crystal; symmetry; system; method; remark; result
hexagonal La2O3; P-3m1; vanadium (V, which isn't a vacancy) on La's site, net spin 1 μB at charge +1 and 2 μB at charge 0; r²SCAN; such values missed their lab check; "energy released on relaxing charge state +1 from the equilibrium geometry of charge state 0 to its own 1.24 eV; Huang–Rhys S of the final charge state +1 after a vertical transition at the geometry of charge state 0 28; ħΩ (charge +1, +1/0 configuration coordinate) 39 meV; energy released on relaxing charge state 0 from the equilibrium geometry of charge state +1 to its own 1.18 eV; Huang–Rhys S of the final charge state 0 after a vertical transition at the geometry of charge state +1 29; ħΩ (charge 0, +1/0 configuration coordinate) 36 meV"
single Co adatom on Ir(111) covered by one pseudomorphic Ru layer; -; -; RPBE; "the same calculation in r2SCAN+rVV10 missed its lab check on metal adatoms; the added element's arrangement is assumed"; E_b of the adatom relative to the free atom (negative = bound) -3.820 eV
amorphous mixed oxide of indium, gallium and zinc in the atomic proportions 3:2:1; -; "Ga atom (with a share of the trapped electrons; neighbours O at 1.86, 1.88 and 1.95 Å; nearest metal Ga at 2.60 Å; 1.54 Å from the defect) at an O vacancy (charge 0; the missing O was bonded to 1 In and 2 Ga; nearest metals Ga at 1.5 Å, Ga at 1.7 Å, In at 2.7 Å, Ga at 3.3 Å and Zn at 3.6 Å)"; LAK on r²SCAN geometries; "such values missed their lab check; a learned potential made the glass; the sign means little, as η is near 1"; "C_Q(⁷¹Ga) 19.9 MHz; asymmetry parameter η of the electric field gradient tensor 0.91"
amorphous mixed oxide of indium, gallium and zinc in the atomic proportions 1:3:2; -; "H atom (neighbours In at 1.84 Å (which has 4 O), In at 2.29 Å (5 O); nearest O at 2.47 and 2.47 Å) at interstitial H (charge -1; as H on metal; nearest metals In at 1.8 Å, In at 2.3 Å, Ga at 2.4 Å, Ga at 2.7 Å and Ga at 3.1 Å)"; r²SCAN; "such values missed their lab check, which had only other elements; a learned potential made the glass; usually not the lowest form at this charge; includes a lasting rearrangement of the glass"; "²H C_Q 0.048 MHz; asymmetry parameter η of the electric field gradient tensor 0.20"
hydroxylated (001) surface of monoclinic HfO2 with 7.6 bridging OH groups per nm²; -; "surface O atom (bonded to H and 2 Hf, and to Ta of the adsorbate; donating an H bond to O; 0.5 Å below the adsorbate-free surface's top heavy atom) beside the adsorbed product of the step O-H* + Ta(NMe2)5 → O-Ta(NMe2)4* + HNMe2, coverage 0.95 per nm²"; HSE06 ΔSCF on r²SCAN+rVV10 geometries; "its lab check passed, but had no case like this; the product may have lower forms"; "O 1s core-level binding energy (CLBE, from the surface's pre-adsorption vacuum level, aligned to one measured peak) 536.78 eV; ΔBE(O 1s) vs. the substrate peak 1.47 eV"
diamond-cubic germanium; Fd-3m; Li-B pair (Li_i–B_Ge), at the measured lattice, charge 0, atom: Ge with 1 B at 2.19 Å, 3 Ge at 2.47 to 2.54 Å and 1 Li at 2.64 Å, 2.2 Å from the defect; r²SCAN ΔSCF; "such values missed their lab check; one k-point can split like atoms by about 0.3 eV"; "ΔBE(Ge 2p) vs. defect-free bulk 0.03 eV; initial-state component of the germanium 2p XPS chemical shift, referenced to the defect-free host 0.01 eV; final-state relaxation contribution to the Ge 2p BE shift from the perfect-lattice value 0.02 eV"
ordered Hf0.5Zr0.5O2; Pc; H-Ti pair (H_i–Ti_Hf), polar orthorhombic phase, Hf and Zr in alternate (001) planes, charge 0, spin 1/2, about C1 symmetry, nucleus: Zr with 7 O at 2.04 to 2.26 Å, 3.33 Å from the atom with the most spin; r²SCAN on HSE06 geometries; not checked against measurements; quadrupole interaction constant eQV_zz/h for zirconium-91 16.3 MHz
a free-standing (001) film of 6 cation layers cut from polar orthorhombic (Pca21) ZrO2; -; polar axis c, 1×2 cell, with 2 × (OH⁻ added on the positive face and H⁺ added on the negative face), doped with 1 La for Zr and 1 interstitial H per 53 Å² cell, dopants in the outermost cation layer at the polarization's negative face; LDA on r²SCAN+rVV10 geometries; "not checked against measurements; sensitive to the arrangement of H"; change in E_vac(positive polar face) − E_vac(negative polar face) due to doping 0.37 eV
gas-phase reaction Rh[MeC(NMe)2](CO)2 + CH3 → Rh(CH3NC(CH3)NCH2)(CO)2 + CH4; -; Me-amd: N,N'-dimethylacetamidinate; transition-state theory with Eckart tunneling on PBE0-D3(BJ)//ωB97X-D3(BJ); not checked against measurements; "log10(k_∞/cm³ molecule⁻¹ s⁻¹) at 100 °C -15.0; log10(k_∞/cm³ molecule⁻¹ s⁻¹) at 200 °C -14.7; log10(k_∞/cm³ molecule⁻¹ s⁻¹) at 300 °C -14.4; log10(k_∞/cm³ molecule⁻¹ s⁻¹) at 400 °C -14.2"
iridium monosilicide (IrSi); Pnma; interstitial F (F_i), F takes a site of Si and pushes that atom out, under 1 bar each of HF and H2, if no compound forms; PBEsol on rescaled r²SCAN geometries; not checked against measurements; "common logarithm of the equilibrium F-to-host atom ratio in solid solution at 100 °C -51.6; common logarithm of the equilibrium F-to-host atom ratio in solid solution at 400 °C -30.8; common logarithm of the equilibrium F-to-host atom ratio in solid solution at 800 °C -21.0"
HfCp(NMe2)3 adsorbed on hydroxylated bixbyite In2O3(111), with 3.4 bridging OH per nm²; -; coverage 0.56 per nm², intact; RPBE-D3//r²SCAN+rVV10; "not checked against measurements; a bond of the surface opens"; E_ads (negative for stable adsorption) -1.08 eV
HfSiO4; I41/amd; N on O's site next to N on O's site, in its lowest form at each charge; DD-r²SCAN; "the pair may not be bound; not checked against measurements"; "min eig(P_ij), elastic dipole tensor, q = -2, E_F − E_VBM = 0 (positive for expansion) 8.4 eV; elastic dipole tensor, middle principal component, q = -2, E_F at VBM, positive if the defect expands the lattice 9.7 eV; elastic dipole tensor, max. principal value (q = -2, E_F at VBM, > 0 for expansion) 16.1 eV"
4H-SiC(0001) with an overlayer of Al2O3; -; "Al atom (bonded to 1 H at 1.76 Å and 4 O at 1.78 to 1.96 Å; bonded to the added H; 1.6 Å into the amorphous Al2O3 from the interface at the Si face (0001) of 4H-SiC) at interstitial H (charge -1; 2.8 Å into the amorphous Al2O3 from the interface at the Si face (0001) of 4H-SiC) in a stack"; r²SCAN ΔSCF on HSE06 geometries; "atoms' shifts narrowly missed their lab check; one small model of the interface; includes a wider rearrangement of the stack; atoms move off their sites; the frozen core made Al's shifts 12% off in test molecules"; Al 2p core-level shift with respect to the mean binding energy in the interior of a-Al2O3 without the defect -0.97 eV
palladium silicide (Pd2Si); P-62m; Fe2P-type structure, in tension along [0001], other stresses relaxed; r²SCAN; past the first instability in r2SCAN; "separation of the palladium–silicon neighbours most extended by the load at 12.5% applied tensile strain 2.552 angstrom; separation of the palladium–silicon neighbours most extended by the load at 15% applied tensile strain 2.579 angstrom; separation of the palladium–silicon neighbours most extended by the load at 17.5% applied tensile strain 2.607 angstrom; separation of the palladium–silicon neighbours most extended by the load at 20% applied tensile strain 2.637 angstrom; separation of the palladium–silicon neighbours most extended by the load at 22.5% applied tensile strain 2.667 angstrom; separation of the palladium–silicon neighbours most extended by the load at 25% applied tensile strain 2.698 angstrom"
zincblende gallium phosphide; -; Mo incorporated on the Ga sublattice (Mo_Ga), net spin 2 μB at charge +1 and 1 μB at charge 0; r²SCAN; -; "total mass-weighted distortion ΔQ (+1/0) 0.98 amu^½ Å; largest atom displacement on changing charge state, +1/0 0.03 angstrom"
H_Si defect 0.7 Å beneath the Si/Ti-terminated (210) surface of TiSi; -; axes b < c < a, H sits at the side of the vacancy, whose formation is included; BEEF-vdW on rescaled rev-vdW-DF2 geometries; the same calculation in rev-vdW-DF2 missed its lab check on pure metals; "substitution energy E_sub, H on Si site, μ_H = ½ μ(H2, gas), μ_Si = μ(bulk Si) 2.16 eV; energy of segregation from the corresponding site 5.0 Å deep to this site (negative if favorable) 0.16 eV"
gaseous TiC20H40O5 in the saturated vapor over solid Ti2(thd)2(OiPr)6; -; molecular crystal, space group P-1, 1 formula unit per primitive cell, hypothetical packing copied from the Hf analogue, an ordered model of a disordered crystal; PBE0-D4//rev-vdW-DF2; "the same calculation in rev-vdW-DF2 missed its lab check on differences between like compounds; melting and decomposition are ignored; this method overstates metal-organics' vapor pressures, on average over tenfold; a very soft mode may overstate the entropy and pressure"; gas-phase mole fraction at the 1 Torr saturation temperature 1
scandium trialuminide (Al3Sc); Pm-3m; Be diffusion by exchange with a vacancy, on Al's site, paired with a vacancy of Al; optB86b-vdW on r²SCAN geometries; the same calculation in r2SCAN missed its lab check; activation energy of diffusion at a fixed vacancy concentration 1.05 eV
additional O adatom on Al/Rh-terminated RhAl(110) already covered with 8.9 O per nm²; -; 1.01 nm² cell; RPBE//rev-vdW-DF2; "the same calculation in rev-vdW-DF2 missed its lab check on clean surfaces; the surface itself rearranges; the layer rearranges into a higher form than its reference, and a lower one may exist; may include a further rebuilding of the surface"; "E_form using H2O gas and H2 gas as references 0.22 eV; adsorption energy difference from the bare surface (positive if weaker) 0.35 eV"
amorphous mixed oxide of indium, gallium and zinc in the atomic proportions 2:1:2; -; "In atom (bonded to 6 O; to 5 O without the defect; 3.57 Å from the defect) at an O vacancy holding two H (charge 0; as two H on metals; the missing O was bonded to 1 In, 1 Ga and 1 Zn; nearest metals Ga at 1.7 Å, Zn at 2.1 Å, In at 2.2 Å, Zn at 3.4 Å and Ga at 3.5 Å)"; LAK on r²SCAN geometries; "such values missed their lab check, which had only other elements; a learned potential made the glass"; C_Q (e²qQ/h) of ¹¹⁵In 195 MHz
the gas-phase protolysis WO(NH2)F3 + NH3 → WO(NH2)2F2 + HF; -; -; collision-limit rate theory on PBE0-D3(BJ)//ωB97X-D3(BJ); "the same calculation in ωB97M-V missed its lab check on rates; no saddle was found, and the real rate may be far lower"; "upper bound on log10(k_∞/cm³ molecule⁻¹ s⁻¹) at 100 °C -15.4; upper bound on log10(k_∞/cm³ molecule⁻¹ s⁻¹) at 200 °C -14.2; upper bound on log10(k_∞/cm³ molecule⁻¹ s⁻¹) at 300 °C -13.4; upper bound on log10(k_∞/cm³ molecule⁻¹ s⁻¹) at 400 °C -12.8"
Si3H8* dissociation to SiH3SiH2SiH2* and H* on the Co/Si-terminated CoSi(100) surface at a preadsorbed PF3 coverage of 4.3 nm⁻²; -; 1.17 nm² cell; harmonic transition-state theory on r²SCAN+rVV10//rev-vdW-DF2; "the same calculation in rev-vdW-DF2 missed its lab check on clean surfaces' barriers; an adsorbed state may be short-lived; the slab's lower magnetic state isn't used"; log10 of the reverse reaction rate per site in s⁻¹ at unit coverages and 300 °C 12.2
periclase (magnesium oxide); -; Re incorporated on the Mg sublattice (Re_Mg), net spin 2 μB at charge +3 and 3 μB at charge +2; HISS; this method missed its lab check; "transition level ε(2+/3+) measured from the VBM 1.47 eV; transition level ε(2+/3+) measured down from the CBM 6.34 eV"
product-side complex on the gas-phase ligand-exchange pathway from WBr5 + AlCl3 to WBr4Cl + AlBrCl2; -; doublet; ωB97X-D3(BJ); -; "W–Br distance (bond broken in the reaction) 2.67 angstrom; tungsten-bromine bond order from Mayer analysis for the bond that the reaction breaks 0.54; Al–Cl distance (bond broken in the reaction) 3.79 angstrom; aluminum-chlorine bond order from Mayer analysis for the bond that the reaction breaks 0.00; d(W–Cl) for the bond formed by the reaction 2.25 angstrom; Mayer bond order of the W–Cl bond formed in the reaction 1.28"
bilayer of GaSe-type Ga2SSe (Se-Ga-Ga-S from the bottom) on GaSe in AbbA AbbA stacking; -; sites lettered from the bottom, anions in capitals, strained to a common lattice; r²SCAN+rVV10; not checked against measurements; "total energy relative to the AbbA BccB-stacked bilayer 63.28 meV per unit cell; distance from the top atomic plane of the lower layer to the bottom atomic plane of the upper layer 3.951 angstrom; electrostatic potential offset between vacuum plateaus (top minus bottom) -220.7 mV"
amorphous mixed oxide of indium, gallium and zinc in the atomic proportions 1:3:6; -; "O atom (bonded to 4 Zn; 2.83 Å from the defect) at interstitial H (charge -1; as a hydroxyl; nearest metals Zn at 2.5 Å, Zn at 2.6 Å, In at 2.7 Å, In at 2.8 Å and In at 3.1 Å)"; HSE06 on r²SCAN geometries; "such values missed their lab check; a learned potential made the glass; metals trap two of the electrons, and in HSE06 such forms are almost never as stable as charge +1"; C_Q(¹⁷O) 0.75 MHz
O diffusion along the Σ = 9 (114)[1-10] symmetric tilt boundary in body-centered cubic W; -; -; r²SCAN; this method missed its lab check; "activation energy for diffusion along [1-10] (including any defect formation energy) 0.99 eV; activation energy for diffusion along [22-1] (including any defect formation energy) 3.11 eV; minimum activation energy over directions, referenced to bulk diffusion 0.83 eV; Q_gb − Q_v + E_seg (minimum over directions, E_seg < 0 for segregation) -2.31 eV"
(0001)-oriented LaF3 surface; -; ligand transfer F* + B(CH3)3 → CH3* + BF(CH3)2, which hands CH3 to a top La atom (originally bonded to 9 F), 1.33 nm² cell; r²SCAN+rVV10; "this method missed its lab check on barriers; a higher saddle may lie on the way; a lower path may exist; the barrier may be largely the molecule's release from another site; the saddle covers only a later part of the step"; "activation barrier relative to the adsorbed state 1.98 eV; transition-state energy vs. reactants at infinite separation 1.25 eV; E_a,overall (largest rise from any state to a later one, incl. desorption) 2.14 eV"
SiO2 on Si3N4; -; "N atom (bonded to 1 H at 1.01 Å and 2 Si at 1.70 to 1.74 Å; 5.1 Å from the defect's centre; 2.9 Å into the amorphous Si3N4 from the other interface) at an N vacancy (charge -3; 5.8 Å into the amorphous Si3N4 from the interface) in a stack"; HSE06 ΔSCF; "atoms' shifts narrowly missed their lab check; one small model of the interface; atoms move off their sites; a lower structure may be missing"; N 1s core-level shift with respect to the mean binding energy in the interior of a-Si3N4 without the defect -0.27 eV
fluorinated anatase TiO2(001), with 4.7 terminal F per nm²; -; recoil ejection of TiF from the surface, kick along the outward normal to the group TiF as a whole, which has 4 Ti-O bonds to the surface and whose Ti lies 1.45 Å below the highest atom, 1.28 nm² cell at 0 K; r²SCAN; -; "⟨d(Ti-O)⟩ to the surface before the kick 1.94 angstrom; intragroup Ti-F bond length before the kick 1.76 angstrom; net charge of the group from Bader analysis before the impulse 1.70 e; q(Ti) of the kicked atom (Bader partitioning, before recoil) 2.27 e; average net atomic charge (Bader) per O atom bonded to it before the recoil is applied -1.14 e"
a 4-layer stack of WSi2N4 in AbBcBbA BcCaCcB CaAbAaC BcCaCcB stacking; -; sites lettered from the bottom, anions in capitals; DFT-LDA; not checked against measurements; "electrostatic potential offset of layer 2 relative to layer 1 (averaged over each layer's atoms, layers labelled from the bottom) 140.7 mV; electrostatic potential offset of layer 3 relative to layer 2 (averaged over each layer's atoms, layers labelled from the bottom) 137.0 mV; electrostatic potential offset of layer 4 relative to layer 3 (averaged over each layer's atoms, layers labelled from the bottom) -136.9 mV"
zinc-blende ZnS(110) with mixed molecular and dissociated H2S, one per top Zn, one third as SH and H; -; "surface Zn atom (bonded to 3 S, and to O of the adsorbate; 2.2 Å below the adsorbate-free surface's top heavy atom) beside reacted O3 (split into HO2 (with H from the slab, on S) and HOS (with SH from the slab, on Zn)), coverage 0.82 per nm²"; HSE06 ΔSCF on r²SCAN+rVV10 geometries; "its lab check passed, but had no case like this; the surface is metastable, as it has a lower form; other products may be lower"; ΔBE(Zn 2p3/2) vs. the substrate peak 0.38 eV